First-principles data

r2SCAN meta-GGA predicts that monoclinic Cs2CoO3 in C2/m has a computed lowest direct bandgap of 1.08 eV.
HSE06 hybrid DFT gives orthorhombic Nd3GaO6 in Cmc21 (remark: 4f levels left out) a computed lowest direct bandgap of 5.45 eV.
HSE06 hybrid DFT predicts that Ba3CeS7 in Imm2 has a computed lowest direct bandgap of 2.12 eV.
In experiments on CaY2Se4 (Yb3Se4 type), the density is 4.47 g/cm³ (X-ray). HSEsol gives CaY2Se4 in P2/m a computed lowest direct bandgap of 1.85 eV, a calculated density of 4.59 g cm⁻³ and an energy above the convex hull of competing phases of 14 meV per atom.
HSE06 hybrid DFT gives rhombohedral MnUO4 in R-3m a computed lowest direct bandgap of 2.43 eV.
r²SCAN+U+rVV10 gives CsCoCl4 in I41/a a computed lowest direct bandgap of 1.49 eV.
HSE06 hybrid DFT predicts that rhombohedral NaYSe2 in R-3m has a computed lowest direct bandgap of 3.76 eV.
As measured, PbF2 (cubic, Fm-3m) has a band gap of 5.0 eV. HSE06 hybrid DFT gives PbF2 in P-62c a computed lowest direct bandgap of 5.23 eV.
In experiments on LiInSe2 (Pna21), the band gap is 2.85 eV. In experiments on LiInSe2 (orthorhombic, Pna21), the density is 4.47 g/cm³. HSE06 hybrid DFT gives chalcopyrite LiInSe2 a computed lowest direct bandgap of 2.58 eV, a calculated density of 4.41 g cm⁻³ and an energy above the convex hull of competing phases of -85 meV per atom.
HSE06 hybrid DFT predicts that trigonal CaCu2S2 in P-3m1 has a computed lowest direct bandgap of 2.38 eV, a calculated density of 4.40 g cm⁻³ and an energy above the convex hull of competing phases of -7 meV per atom.
HSE06 hybrid DFT predicts that Rb2NaBiBr6 in Fm-3m has a computed lowest direct bandgap of 4.11 eV.
r²SCAN+U gives Na3VNF5 in P-1 a computed lowest direct bandgap of 2.09 eV.
HSE06 hybrid DFT gives CaPb4Se5 in I4/m a computed lowest direct bandgap of 1.50 eV.
HSE06 hybrid DFT predicts that rhombohedral KNb(BO3)2 in R-3m has a computed lowest direct bandgap of 3.83 eV.
HSE06 hybrid DFT predicts that orthorhombic KNaTe in Pnma has a computed lowest direct bandgap of 2.82 eV, a calculated density of 3.09 g cm⁻³ and an energy above the convex hull of competing phases of -28 meV per atom.
HSE06 hybrid DFT predicts that hexagonal RbCaBiF6 in P-6 has a computed lowest direct bandgap of 7.10 eV.